monoclinic V2FeO6 (space group C2/c, monoclinic) | r2SCAN+U | volume: 13.9 Å³/atom
BeSi4S9 (space group P42/mnm), temperature: 300 | r2SCAN | mean lattice thermal conductivity with one isotope of each element at 300 K by the Boltzmann equation in r2SCAN: 4.83 W/(m K) | share of the heat-carrying phonons' scattering that is by four-phonon collisions at 300 K by the Boltzmann equation in r2SCAN: 10.5 % | free path beyond which half of the heat is carried at 300 K by the Boltzmann equation in r2SCAN: 41.4 nm
triclinic Sn5Hf3S12 (space group P-1, triclinic) | r2SCAN+rVV10 | density: 5.67 g/cm³ | energy above competing phases: 105 meV/atom | cohesive energy: 4.72 eV/atom
ZnMnS2 (space group Pna21) | HSE06 | formation energy: -1.08 eV/atom
delafossite copper indium oxide (space group R-3m, rhombohedral) | r2SCAN | bulk modulus: 141 GPa
trigonal calcium metatantalate (space group P-3, trigonal), (0001) facet | r2SCAN | surface energy: 0.78 J/m2
hexagonal HgMg2 (space group P6_222, hexagonal) | r2SCAN | net magnetic moment: 0.00 μB/atom
tetragonal Pb3Y (space group I4/mmm, tetragonal) | r2SCAN | computed band gap: 0.00 eV; vs experiment: Pb3Y (L1_2, Pm-3m): band gap = 0 eV (a metal, no gap)